Calculated properties

formula & symmetry & system & theory & remark & result \\
\hline
monoclinic ordered Sn$_{0.5}$Ge$_{0.5}$Si$_{2}$N$_{4}$ & Pm & +1% uniaxial strain along [100], other dimensions held & PBEsol & doubtful & harmonic average of the effective mass of holes over crystal directions 1.403 m_0 \\
rhombohedral AuBa$_{2}$O$_{2}$F & R$\bar{3}$m & - & r2SCAN & doubtful & harmonic average of the effective mass of holes over crystal directions 4.090 m_0 \\
BiPTe2S4 & P1 & - & TASK & doubtful & harmonic average of the effective mass of holes over crystal directions 1.314 m_0 \\
orthorhombic Sn$_{3}$SrBa$_{2}$O$_{9}$ & Cmmm & - & vdW-DF-C09 & doubtful & harmonic average of the effective mass of holes over crystal directions 1.004 m_0 \\
rhombohedral CdFr$_{4}$P$_{2}$ & R$\bar{3}$m & - & PBEsol & doubtful: the gap is so narrow that the bands may be inverted & harmonic average of the effective mass of holes over crystal directions 0.901 m_0 \\
CrBrI2 & Cmcm & - & rVV10 & not the ground state & harmonic average of the effective mass of holes over crystal directions 3.715 m_0; maximum local spin moment 2.925 Bohr magnetons; structural energy difference relative to the Ama2 form -4.81 meV atom⁻¹ \\
LaGaN2 & P3121 & - & r2SCAN & - & harmonic average of the effective mass of holes over crystal directions 1.220 m_0 \\
rhombohedral indium borate (InBO$_{3}$) & R$\bar{3}$c & on the lattice of FeBO3 & PBEsol & - & harmonic average of the effective mass of holes over crystal directions 1.289 m_0 \\